DFT results

Crystal, Symmetry, Case, Theory, Work function φ [eV]
OsAl, Pm-3m, (210) surface, r2SCAN+rVV10, 4.62
AgO2Sr, "C2/m, no. 12", (201) facet, r2SCAN, 3.86
AsCoHfZr, "P2_1/m, no. 11", (001) facet, r2SCAN, 2.58
Pd3Te8, R-3, (01-12) surface, r2SCAN+rVV10, 4.77
FePZr, "Pnma, no. 62", (112) facet, r2SCAN+rVV10, 3.99
Eu2Te5, "Cmcm, no. 63", (010) facet, r2SCAN+rVV10, 5.36
Dy3Ru4U2, "C2/m, no. 12", (10-1) facet, r2SCAN, 2.85
HfTe, "R-3m, no. 166", (01-15) facet, r2SCAN+rVV10, 4.26
ZrVGe, P4/nmm, (111) surface, r2SCAN, 4.31
Ge2Th, "Cmmm, no. 65", (131) facet, r2SCAN, 3.66
GeTa, "Cmcm, no. 63", (111) facet, r2SCAN, 4.38
Si3Ti4V, "I4/mcm, no. 140", (100) facet, r2SCAN, 4.04
ThRhSi3, I4mm, (110) surface, r2SCAN, 4.00
AuCdSm, "P-62m, no. 189", (30-32) facet, r2SCAN, 3.47
CTiV3, "Pnma, no. 62", (203) facet, r2SCAN, 3.79
Sn2Zr, "P6_222, no. 180", (11-20) facet, r2SCAN, 3.93